Simulation summary

Formula	Case	Method	Remark	Result
SiO2 on (001) silicon	N on Si's site with added H (charge 0; 3.5 Å into the Si from the interface; nearest its centre are H at 1.1 Å, N at 1.1 Å and Si at 2.1 Å) in a stack	PBEsol on HSE06 geometries	atoms' shifts narrowly missed their lab check; one small model of the interface	initial-state contribution to the defect-induced Si 2p binding-energy shift ΔE_B of an individual atom 2.1 Å from the defect center (algebraically lower of 2 distinct shifts at that distance) 0.67 eV; defect-induced initial-state Si 2p binding-energy shift for one atom 2.1 Å from the defect center (higher-valued of 2 site types at that distance) 0.75 eV; defect-induced initial-state Si 2p core-level shift for one atom 2.4 Å from the defect center 0.64 eV; defect-induced initial-state Si 2p core-level shift for one atom 2.6 Å from the defect center -0.41 eV; initial-state contribution to the defect-induced Si 2p binding-energy shift ΔE_B of an individual atom 3.5 Å from the defect center (algebraically lower of 2 distinct shifts at that distance) 0.04 eV; defect-induced initial-state Si 2p binding-energy shift for one atom 3.5 Å from the defect center (higher-valued of 2 site types at that distance) 0.17 eV
(001) silicon with HfO2 over a nitrogen-containing SiO2 interlayer	Si dangling bond (backed by two Si and one O) (charge -1; at the Si/SiO2 interface at the channel's upper face; nearest its centre are Si at 0.0 Å, O at 1.7 Å and Si at 2.4 Å) in a stack	PBEsol on HSE06 geometries	atoms' shifts narrowly missed their lab check; one small model of the interface	defect-induced initial-state Si 2p core-level shift for one atom 0.0 Å from the defect center -1.00 eV; defect-induced initial-state O 1s core-level shift for one atom 1.7 Å from the defect center -0.70 eV; defect-induced Si 2p XPS binding energy shift in the initial-state approximation, averaged over 2 atoms located 2.4 Å from the center of the defect -0.46 eV; defect-induced initial-state Si 2p core-level shift for one atom 3.2 Å from the defect center -0.39 eV; defect-induced initial-state O 1s core-level shift for one atom 3.6 Å from the defect center -0.06 eV; defect-induced Si 2p XPS binding energy shift in the initial-state approximation, averaged over 2 atoms located 3.8 Å from the center of the defect -0.29 eV